[OFR2] Al7ZnBa2 [P-4m2, tetragonal]: enthalpy of formation = -0.29 eV/atom
[HSE06+D3(BJ)] Sn3V2S7Se3 [P3m1, trigonal]: enthalpy of formation = -0.69 eV/atom
[DFT-r2SCAN] Tl2PBi [I-42d, tetragonal]: enthalpy of formation = 0.18 eV/atom
[DFT (LDA)] TiPtTe3S [P3m1, trigonal] (remark: doubtful: it includes the strain energy of another functional's geometry): enthalpy of formation = -0.62 eV/atom